* 4H-SiC (P63mc), Ni on C's site, 4H polytype, quasi-cubic (k) C site, neutral: DFT-PBEsol (remark: from a small supercell, whose images affect the defect strongly) d(Ni–Si) for the 2 closest Si atoms 2.06 Å, force constant k of the Ni–Si stretch (2 nearest Si atoms) 16.5 eV/Å², d(Ni–Si) for the 3rd–4th nearest Si atoms 2.12 Å, radial force constant per pair for the 3rd to 4th shortest Ni–Si distances 11.4 eV/Å²